Simulation summary

crystal, symmetry, case, method, remark, E_f [eV]
Zr2NiAl8, "P4/mmm, no. 123", "neutral Al vacancy (site 3 of 3), 44-atom simulation cell, with respect to the elemental phases", PET-OMAD-S (machine-learned potential), -, 1.31
TiPdIn, "P63/mmc, no. 194", "neutral N interstitial, 36-atom simulation cell, with respect to the elemental phases", BEEF-vdW, doubtful: it includes the strain energy of another functional's geometry, 0.47
CuIrCl6, "C2/m, no. 12", "neutral Ir vacancy, 32-atom simulation cell, with respect to the elemental phases", BEEF-vdW, doubtful: it includes the strain energy of another functional's geometry, 3.80
Co2Hf3Si4, "C2/m, no. 12", "neutral Hf vacancy (13-fold site), 27-atom simulation cell, with respect to the elemental phases", SevenNet-0 (machine-learned potential), -, 3.15
perovskite barium stannate, -, "neutral Cu interstitial, 40-atom simulation cell, with respect to the elemental phases", AM05, doubtful: it includes the strain energy of another functional's geometry, 4.19
La2PTe, R-3m, "neutral H interstitial, 28-atom cell, from the pure elements", DFT-PBEsol, -, -0.20
Ga6As5Sb, "Pm, no. 6", "neutral Ga vacancy (site 6 of 6), 48-atom simulation cell, with respect to the elemental phases", DFT (LDA), doubtful: it includes the strain energy of another functional's geometry, 2.72
HfZr2NbTe8, P-1, "neutral Te-on-Zr antisite, 24-atom cell, from the pure elements", MS-PBEl, doubtful: it includes the strain energy of another functional's geometry, 3.64
Mg2PdGa8, "P4/mmm, no. 123", "neutral Ga vacancy (site 3 of 3), 33-atom simulation cell, with respect to the elemental phases", BEEF-vdW, doubtful: it includes the strain energy of another functional's geometry, 0.34
YCu6Ge2, "P4/mmm, no. 123", "neutral Y vacancy, 36-atom simulation cell, with respect to the elemental phases", hybrid DFT (HSE06), doubtful: it includes the strain energy of another functional's geometry, 4.16
Cd8SSeTe6, "R3m, no. 160", "neutral S antisite on the Te site (site 4 of 6), 48-atom simulation cell, with respect to the elemental phases", rev-vdW-DF2, doubtful: it includes the strain energy of another functional's geometry, -0.71
BaMo6Te8, "R-3, no. 148", "neutral Mo antisite on the Te site (3-fold site), 30-atom simulation cell, with respect to the elemental phases", r2SCAN+SOC, doubtful: it includes the strain energy of another functional's geometry, 3.83